DFT results

Al₂Ga₃Sc (P-4m2, No. 115), (112)-oriented surface; r2SCAN meta-GGA; specific surface energy: 0.9 J m⁻²
SnGa₂ZnN₄ (Pc, No. 7), (210)-oriented surface; r2SCAN meta-GGA; specific surface energy: 1.8 J m⁻²